| compound | space group | theory | remark | energy relative to the Pm-3m structure [meV/atom] |
|---|---|---|---|---|
| Pd3Au | I4/mmm | OFR2 | - | 1.00 |
| RhPt3 | Pmmm, no. 47 | HSE06 | doubtful: it includes the strain energy of another functional's geometry | -13.44 |